Computed values

When a slab model of the orthorhombic Pca21 HfO2 (100) surface (free-standing, 6 cation layers) (polar along c, each face carrying 2 HCl per 25 Å² surface cell) is calculated with r2SCAN+rVV10 (remark: not checked against measurements; sensitive to the arrangement of H; the k-mesh can miss a band edge), the ionisation energy (mean of both faces) is 7.92 eV, the electron affinity (mean of both faces) is 3.84 eV and the calculated band gap (counting any surface states) is 4.08 eV. We ran optB88-vdW//rev-vdW-DF2 on Ru(C2H5)Cl3* → RuCl3* + C2H5* on Ru(0001) (remark: the same calculation in rev-vdW-DF2 missed its lab check; further bonds break past the saddle) and found that its activation barrier from the adsorbed reactant is 0.57 eV. We ran r²SCAN on an interstitial O2 molecule in amorphous InGaZnO4 (at a site beside a void where it rests at charge 0 as a triplet O2 molecule, with O bonded to no metal, and O bonded to no metal) (remark: a learned potential made the glass; not checked against measurements, and a related check on crystals missed; one site in one model) and found that its transition level below conduction band (0/-2) is 0.38 eV, its transition level below conduction band (0/-1) is 0.80 eV and its transition level below conduction band (-1/-2) is -0.05 eV. We ran r2SCAN+rVV10 on the etch step *Ti + *OH + HCl(g) → *Ti-Cl + H2O(g) (HCl turning OH into H2O, with its Cl going to Ti; once the site has reacted with 1 HCl) on clean tetragonal SrTiO3(001) with TiO2 as the outermost layer (1.21 nm^2 surface supercell) and found that its Ti-Cl distance at the transition state (a bond that the reaction forms) is 2.66 Å, its O-H distance at the transition state (a bond that the reaction forms) is 1.56 Å, its Cl-H distance at the transition state (a bond that the reaction breaks) is 1.38 Å, its O-Sr distance at the transition state (a bond that the reaction breaks, shorter of two) is 2.88 Å, its O-Sr distance at the transition state (a bond that the reaction breaks, longer of two) is 3.04 Å and its O-Ti distance at the transition state (a bond that the reaction breaks, shorter of two) is 2.17 Å. When the aqueous cleavage of the Si-H bond of Si(SiH3)(NH2)(OH)-H (a cluster model of silicon with nitrogen) by OH⁻ (3 further explicit waters, etchant at 1 mol/L, associative path) is calculated with B3LYP-D4/C-PCM (remark: this method missed its lab check), the Gibbs energy rise at 25 °C (between the two points that set ωB97M-V's barrier) is 55.8 kJ/mol. When gaseous SnHCl (name: chlorohydridotin) is calculated with ωB97M-V//ωB97X-D3(BJ), the change in the cation's energy on relaxing from the neutral's geometry (the cation is rearranged) is -0.73 eV and the change in the anion's energy on relaxing from the neutral's geometry is -0.13 eV. We ran r2SCAN-D4//ωB97X-D3(BJ) on the B + Cl dissociation channel of the isolated BCl molecule (remark: not checked against measurements) and found that its bond dissociation energy at 0 K is 5.26 eV. When a Hf atom (bonded to 4 Cl, and to 3 N of the surface) of intact adsorbed HfCl4 on bare β-Si3N4(0001) (coverage 0.67 per nm²) is calculated with r2SCAN on r2SCAN+rVV10 geometries (remark: the surface is metastable, as it has a lower form; partly dissociated, with a bond stretched by over 18%), the Bader charge of Hf (ground state) is 2.42 e. When Fe on Si's site in 4H-SiC [P63mc] (4H polytype, charge -1, spin 5/2, on the hexagonal site of Si, about C3v symmetry, nucleus: C with 3 Si at 1.84 to 1.85 Å and 1 Fe at 2.01 Å, 2.01 Å from the atom with the most spin) is calculated with HSE, the isotropic ¹³C hyperfine coupling a is 4.26 MHz, the axial ¹³C hyperfine coupling b (A∥ = a + 2b) is 2.47 MHz, the net spin on the atom (in its Voronoi cell) is 0.131 electrons, the net s spin on the atom (in its PAW sphere) is 0.004 electrons and the net p spin on the atom (in its PAW sphere) is 0.052 electrons. We ran HSE on a substitutional chromium impurity at the silicon site (Cr_Si) in alpha-quartz silica [P3_221, trigonal] (μ_tot(q = -1) = 3 μB, μ_tot(q = -2) = 4 μB, q = -2 in a metastable atomic configuration) (remark: such energies were too low in their lab check) and found that its vertical photoionization energy (electron release from charge -2) is 2.05 eV and its vertical emission energy if radiative (hole capture at charge -2) is 5.77 eV. We ran harmonic transition-state theory on rev-vdW-DF2 on the decomposition step of surface-bound cyclic C(CHCH2)CHCHCHCH to cyclic C(CCH2)CHCHCHCH plus adsorbed H on Al/Ir-terminated IrAl(110) (remark: this method missed its lab check on barriers) and found that its log10 of the forward rate constant in s⁻¹ (200 °C) is 3.7, its log10 of the forward rate constant in s⁻¹ (300 °C) is 5.4, its log10 of the forward rate constant in s⁻¹ (400 °C) is 6.5 and its log10 of the backward rate constant in s⁻¹ (300 °C, per site at unit coverages) is 7.2. When an In atom (bonded to 6 O; 3.84 Å from the defect) at interstitial H (charge -1; as H on metal; nearest metals Ga at 1.5 Å, In at 2.3 Å, In at 2.5 Å, In at 3.3 Å and Ga at 3.4 Å) in amorphous indium-gallium oxide (3:1 In:Ga) is calculated with LAK on r2SCAN geometries (remark: such values missed their lab check, which had only other elements; a learned potential made the glass; usually not the lowest form at this charge; includes a lasting rearrangement of the glass), the quadrupole coupling C_Q of ¹¹⁵In is -129 MHz.